First-principles data

Within hybrid DFT (HSE06), chromium incorporated on the silicon sublattice (CrSi) in zinc-blende GeSi in F-43m (an ordered alloy, charge 0, spin 1, about Td symmetry, nucleus: Cr with 4 Ge at 2.48 Å, part of the defect and with the most spin) (remark: transition-metal guests' couplings missed their lab check; may be spin-contaminated; the orbital term is left out, and may be large) is found to have a ⁵³Cr A-tensor principal component of smallest magnitude of 13.3 MHz, a ⁵³Cr principal hyperfine coupling constant (intermediate in magnitude) of 13.3 MHz, a ⁵³Cr A-tensor principal component of largest magnitude of 13.3 MHz and a core-polarization contribution to the ⁵³Cr isotropic hyperfine constant of 98.5 MHz.